DFT results

1. GaGeO3 in #162: derived from a search for surface states (r²SCAN) (remark: may differ on a face or cut of like energy) surface-to-bulk band gap ratio (semilocal DFT) 93 %
2. BiScS3 in #161: r²SCAN volume per atom 24.0 Å^3/atom
3. MgNi3O4 in #221: r²SCAN+U, with HSE06's ε∞ εs 11.0
4. CuZn2GaTe4 in I-42m: r²SCAN+rVV10 crystallographic density Dx 5.85 g/cc, decomposition energy (negative if stable) 5 meV atom⁻¹, E_coh per atom 2.99 eV/atom
5. GeNb3Te6 in #62: r²SCAN+D4 (remark: the magnetic order is undecided) magnetic moment 0.00 Bohr magnetons per atom
6. Ni7PtSi8 in P-1, (1-11) surface, no spin: r²SCAN γ_surf 1.70 J/m2
7. Sc2GeTe4 in C2/m: r²SCAN crystallographic density Dx 5.31 g/cc, decomposition energy (negative if stable) 53 meV atom⁻¹, E_coh per atom 4.00 eV/atom
8. Sc2Pd in Fd-3m: r²SCAN E_f -0.66 eV/atom
9. TiW8 in I4/mmm: r²SCAN majority-minus-minority spin polarisation of the current 0.00 %, minimum plasma frequency over all directions 5.66 eV, ħω_p (largest principal component) 5.94 eV, ρλ figure of merit 13.1 10⁻¹⁶ Ω m², resistivity times electron mean free path along the axis where the product is smallest 12.0 10⁻¹⁶ Ω m², resistivity times electron mean free path along the axis where the product is largest 13.7 10⁻¹⁶ Ω m²
10. ZrGe2 in Cmcm, (001) surface: r²SCAN+rVV10 γ_surf 1.44 J/m2
11. Zr3NbC4 in #166, interstitial O: r²SCAN ΔM_tot of the cell on adding one O atom 0.00 μ_B
12. Ho2Al3 in #43: r²SCAN (remark: 4f moments left out) magnetic moment 0.00 Bohr magnetons per atom
13. wurtzite-derived Zn3MoN4: HSE smallest HSE06 direct gap between the first and second conduction bands near the band edge (up to 5 eV) 0.01 eV
14. MgHf2Ni9 in #123, interstitial H: r²SCAN binding energy Eb of one inserted H atom 0.36 eV, relaxation volume Ω_rel of an interstitial hydrogen atom 1.6 Å3, ΔM_tot of the cell on adding one H atom -0.69 μ_B
15. MoCo2 in Cmcm, (001) surface: RPBE E_ads(H) from RPBE -0.62 eV, OH adsorption energy (RPBE) -0.816 eV, RPBE-calculated ΔE_ads(H) − ΔE_ads(OH) 0.19 eV
16. ordered Mg0.75Zn0.25Te in #121: r²SCAN crystallographic density Dx 4.14 g/cc, decomposition energy (negative if stable) 12 meV atom⁻¹, E_coh per atom 2.88 eV/atom